Computed values

According to HSE06 (relaxed in HSE06), the O-site N dopant in low-density a-InGaZnO4 (4.75 g/cc) (oxygen position formerly bound to gallium (1.83 Å), zinc (2.00 Å) and indium (2.06 Å)) (remark: a learned potential made the glass; not checked against measurements, and a related check on crystals missed; one site in one model) has an effective correlation energy U of 0.88 eV.
According to DD-PBE0, O interstitial in amorphous Ga-Zn-O (Ga:Zn = 1:1) (at a site where it rests at charge 0 as a peroxide ion, with O bonded to Ga at 1.94 Å, Zn at 2.05 Å, Zn at 2.06 Å, and O bonded to Zn at 1.95 Å, Zn at 2.33 Å, Zn at 2.41 Å) (remark: a learned potential made the glass; not checked against measurements, and a related check on crystals missed; a single hole may be bound too weakly; one site in one model) has an effective correlation energy U of -0.51 eV.
At the TASK level, V_N near the Al2O3/GaN(0001) interface (6.1 Å into GaN from interface 2, N-polarity (000-1) face of GaN touching Al2O3, 4 bonds to Ga) (remark: one site in one model; the same calculation in HSE06 missed its lab check) shows an effective electron correlation energy, U_eff, of the defect in charge state +1 of 2.71 eV and an effective electron correlation energy, U_eff, of the defect in charge state 0 of 0.07 eV.
According to HISS, N on O's site in amorphous In-Ga oxide (In:Ga = 2:1) (at an O site originally bonded to In at 2.12 Å, In at 2.15 Å, In at 2.24 Å, In at 2.26 Å) (remark: a learned potential made the glass; not checked against measurements, and a related check on crystals missed; a single hole may be bound too weakly; one site in one model) has an effective correlation energy U of -0.55 eV.
At the DFT-r2SCAN level, a substitutional nitrogen impurity (N_O) in amorphous In-Ga-Zn-O of composition In:Ga:Zn = 3:1:2 (first coordination shell of the O site before defect formation: Ga 1.88 Å, Zn 1.98 Å, In 2.11 Å, In 2.27 Å) (remark: a learned potential made the glass; not checked against measurements, and a related check on crystals missed; a single hole may be bound too weakly; one site in one model; may include the glass's own relaxation; a lower form of another sort isn't counted) shows an effective correlation energy U of -0.57 eV.
According to DD-PBE0, O_i in a-In-Ga-Zn-O (In:Ga:Zn = 4:1:1) (site relaxing to an O–O peroxide dimer in the 0 charge state, with neighbors Zn at 2.04 Å and In at 2.20 and 2.46 Å on one end, In at 2.10 and 2.35 Å on the other) (remark: a learned potential made the glass; not checked against measurements, and a related check on crystals missed; a single hole may be bound too weakly; one site in one model) has an effective correlation energy U of -0.92 eV.
At the HISS level, amorphous Ga2O3 containing one interstitial O2 molecule (site next to a void, relaxing at q = 0 to triplet O2 with no O–metal bonds) (remark: a learned potential made the glass; not checked against measurements, and a related check on crystals missed; one site in one model) shows an effective correlation energy U of 0.48 eV.
According to TASK, a Si dangling bond (backed by one Ge, one O and one Si) near the interface of HfO2/SiO2 on Si0.5Ge0.5(001) strained to Si (0.6 Å into the Si0.5Ge0.5 from interface 1, the upper (001) face of Si0.5Ge0.5 against SiO2) (remark: one site in one model; the same calculation in HSE06 failed its lab check on Si and SiC) has an effective electron correlation energy, U_eff, of the defect in charge state 0 of 1.02 eV.
At the HISS level, Ge dangling-bond defect of the Ge_2O≡Ge type near the interface of HfO2 on Ge(001) (0.3 Å inside the Ge from interface 2, where its bottom (001) surface meets HfO2) (remark: one site in one model; the same calculation in HSE06 failed its lab check on Si and SiC) shows an effective electron correlation energy, U_eff, of the defect in charge state 0 of 0.41 eV.
At the HISS level, interstitial O2 in a-InGaZnO with In:Ga:Zn = 10:1:1 (at a site beside a void where it rests at charge 0 as a triplet O2 molecule, with O bonded to In at 2.61 Å, and O bonded to Zn at 2.40 Å) (remark: a learned potential made the glass; not checked against measurements, and a related check on crystals missed; one site in one model) shows an effective correlation energy U of 0.15 eV.
At the DFT-r2SCAN level, an interstitial O2 molecule in amorphous In-Zn oxide (In:Zn = 1:1) (at a site beside a void where it rests at charge 0 as a triplet O2 molecule, with O bonded to no metal, and O bonded to no metal) (remark: a learned potential made the glass; not checked against measurements, and a related check on crystals missed; one site in one model; in a larger cell the conduction band may take its electrons) shows an effective correlation energy U of 0.37 eV.
According to DFT-r2SCAN, an interstitial O2 molecule in amorphous In-Zn oxide (In:Zn = 2:1) (at a site beside a void where it rests at charge 0 as a triplet O2 molecule, with O bonded to Zn at 2.33 Å, and O bonded to Zn at 2.35 Å) (remark: a learned potential made the glass; not checked against measurements, and a related check on crystals missed; one site in one model; includes a lasting rearrangement of the glass) has an effective correlation energy U of 0.21 eV.
At the TASK level, interstitial O atom in the vicinity of the a-Al2O3/a-InGaZn4O7 interface (7.0 Å into the amorphous InGaZn4O7 from interface 2, bonded to 1 In + 3 Zn at charge +2, bonded to 1 Ga + 2 In + 1 Zn at charge -2) (remark: one site in one model; the defect moves or rebonds away from this site; the same calculation in HSE06 missed its lab check) shows an effective electron correlation energy, U_eff, of the defect in charge state +1 of 0.51 eV and an effective electron correlation energy, U_eff, of the defect in charge state 0 of 0.63 eV.
According to DFT-r2SCAN, a C vacancy near the interface of SiO2 on 4H-SiC(11-20) (0.8 Å into the 4H-SiC from interface 2, at a site bonded to 1 O + 3 Si) (remark: one site in one model; a charge may be bound only by the small cell; an unsure charge correction; the same calculation in HSE06 missed its lab check) has an effective electron correlation energy, U_eff, of the defect in charge state -2 of -3.00 eV.
At the DFT-r2SCAN level, near-interfacial V_O in an amorphous ZrO2/Al2O3 bilayer, both layers amorphous (z = 5.4 Å into a-ZrO2 (z = 0 at interface 1), bonding neighbors: 3 Zr) (remark: one site in one model; a lower structure may be missing; the same calculation in HSE06 missed its lab check) shows an effective electron correlation energy, U_eff, of the defect in charge state +1 of 0.00 eV.
At the HSE06 (relaxed in HSE06) level, amorphous indium zinc oxide (1:2 In:Zn) with one O replaced by N (on the site of a host O formerly bound to In (2.11 Å), In (2.13 Å), In (2.26 Å) and In (2.32 Å)) (remark: a learned potential made the glass; not checked against measurements, and a related check on crystals missed; one site in one model; includes a lasting rearrangement of the glass) shows an effective correlation energy U of -1.19 eV.
At the DFT-HSE06 level, interstitial O in amorphous Ga-Zn oxide (Ga:Zn = 5:1) (at a site where it rests at charge 0 as a peroxide ion, with O bonded to Ga at 1.82 Å, and O bonded to Zn at 1.92 Å, Ga at 1.92 Å) (remark: a learned potential made the glass; not checked against measurements, and a related check on crystals missed; a single hole may be bound too weakly; one site in one model) shows an effective correlation energy U of -0.29 eV.
According to DFT-HSE06, O_i in a-In-Ga-Zn-O (In:Ga:Zn = 1:4:1) (at a site where it rests at charge 0 as a peroxide ion, with O bonded to Ga at 1.85 Å, and O bonded to Ga at 1.87 Å, Ga at 2.26 Å) (remark: a learned potential made the glass; not checked against measurements, and a related check on crystals missed; a single hole may be bound too weakly; one site in one model; includes a lasting rearrangement of the glass; a lower form of another sort isn't counted) has an effective correlation energy U of -1.13 eV.
According to DFT-HSE06, N on O's site in amorphous Ga-Zn oxide (Ga:Zn = 1:5) (at an O site originally bonded to Ga at 1.82 Å, Zn at 1.96 Å, Zn at 2.02 Å, Zn at 2.38 Å) (remark: a learned potential made the glass; not checked against measurements, and a related check on crystals missed; a single hole may be bound too weakly; one site in one model) has an effective correlation energy U of 0.28 eV.
According to TASK, near-interface V_N, Si3N4 on the polar faces of GaN (interface 2 between GaN (N face, (000-1)) and amorphous Si3N4, 4.0 Å into the Si3N4, 3 Si nearest neighbours) (remark: one site in one model; the same calculation in HSE06 missed its lab check) has an effective electron correlation energy, U_eff, of the defect in charge state +1 of 2.65 eV.
According to DFT-HSE06, interstitial H near the HfO2/Si(001) interface (0.3 Å into the Si from interface 1, the upper (001) face of Si against HfO2, bonded to 1 O at charge +1, bonded to 2 Hf at charge -1) (remark: one site in one model; a lower state of another sort isn't counted; its depth differs with its charge; this method missed its lab check) has an effective electron correlation energy, U_eff, of the defect in charge state 0 of -3.31 eV.
According to DD-PBE0, an O-O dimer formed by self-trapped holes (peroxide, defect charge +2) in an amorphous oxide with cation ratio In:Ga:Zn = 2:3:1 (on atoms within a few Å of an O site at the top of the valence band, originally bonded to Ga at 1.79 Å, In at 2.06 Å) (remark: a learned potential made the glass; not checked against measurements, and a related check on crystals missed; a single hole may be bound too weakly; one site in one model; includes a lasting rearrangement of the glass) has an effective correlation energy U of -0.93 eV.
According to TASK, interstitial O atom in the vicinity of the a-Al2O3/a-InGaZnO4 interface (0.8 Å into the amorphous InGaZnO4 from interface 1, bonded to 1 O at charge +2, bonded to 1 Al + 1 Ga + 1 Zn at charge -2) (remark: one site in one model; the same calculation in HSE06 missed its lab check) has an effective electron correlation energy, U_eff, of the defect in charge state +1 of 0.41 eV.
According to HISS, a Si dangling bond (backed by two Si and one Ge, a centre of the Pb family) near the interface of SiO2 on Si0.5Ge0.5(001) strained to Si (0.9 Å into the Si0.5Ge0.5 from interface 1) (remark: one site in one model; the same calculation in HSE06 failed its lab check on Si and SiC) has an effective electron correlation energy, U_eff, of the defect in charge state 0 of 0.96 eV.
At the DD-PBE0 level, a substitutional nitrogen impurity (N_O) in amorphous In-Ga-Zn-O of composition In:Ga:Zn = 3:2:1 (oxygen position formerly bound to gallium (1.82 Å), zinc (1.88 Å) and indium (2.14 Å)) (remark: a learned potential made the glass; not checked against measurements, and a related check on crystals missed; a single hole may be bound too weakly; one site in one model) shows an effective correlation energy U of -0.09 eV.
At the TASK level, an O vacancy near the interface of m-HfO2(001) on a-SiO2 (z = 1.9 Å into a-SiO2 (z = 0 at interface 2), bonding neighbors: 2 Si) (remark: one site in one model; a nearby site is lower; a lower state of another sort isn't counted; the same calculation in HSE06 missed its lab check) shows an effective electron correlation energy, U_eff, of the defect in charge state +1 of -2.64 eV.
According to DFT-HSE06, O_i in a-In-Ga-Zn-O (In:Ga:Zn = 4:2:3) (at a site where it rests at charge 0 as a peroxide ion, with O bonded to Zn at 1.91 Å, Zn at 2.05 Å, and O bonded to In at 2.13 Å, In at 2.28 Å, In at 2.52 Å) (remark: a learned potential made the glass; not checked against measurements, and a related check on crystals missed; a single hole may be bound too weakly; one site in one model) has an effective correlation energy U of -1.54 eV.
At the DFT-r2SCAN level, near-interface V_O, SiO2 on the polar faces of GaN (interface 2 between GaN (N face, (000-1)) and amorphous SiO2, 4.1 Å into the SiO2, 2 Si nearest neighbours) (remark: one site in one model; the same calculation in HSE06 missed its lab check) shows an effective electron correlation energy, U_eff, of the defect in charge state +1 of -0.05 eV.
According to DFT-r2SCAN, nitrogen vacancy (V_N) in the vicinity of the Si3N4/Si(001) interface (z = 2.4 Å into a-Si3N4 (z = 0 at interface 1), bonding neighbors: 3 Si) (remark: one site in one model; includes a wider rearrangement of the stack; not converged with the cell's size; the same calculation in HSE06 missed its lab check) has an effective electron correlation energy, U_eff, of the defect in charge state 0 of -1.32 eV.
According to DD-PBE0, an interstitial O2 molecule in amorphous In-Ga oxide (In:Ga = 3:1) (at a site beside a void where it rests at charge 0 as a triplet O2 molecule, with O bonded to In at 2.57 Å, and O bonded to In at 2.47 Å) (remark: a learned potential made the glass; not checked against measurements, and a related check on crystals missed; one site in one model) has an effective correlation energy U of 0.24 eV.
At the DFT-r2SCAN level, O_i in a-In-Ga-Zn-O (In:Ga:Zn = 5:1:6) (peroxide configuration when the defect charge is 0, one O coordinated by Zn (2.04 Å) and In (2.22 Å), the other by three In (2.36, 2.44, 2.47 Å)) (remark: a learned potential made the glass; not checked against measurements, and a related check on crystals missed; a single hole may be bound too weakly; one site in one model; includes a lasting rearrangement of the glass) shows an effective correlation energy U of -0.63 eV.
According to DFT-r2SCAN, a Si vacancy near the interface of SiO2 on Si(001) under 1.5% biaxial tension (site with 4 bonded Si neighbours, 7.6 Å into Si from interface 1) (remark: one site in one model; the defect moves or rebonds away from this site; the same calculation in HSE06 missed its lab check) has an effective electron correlation energy, U_eff, of the defect in charge state -1 of 0.46 eV and an effective electron correlation energy, U_eff, of the defect in charge state -2 of 0.71 eV.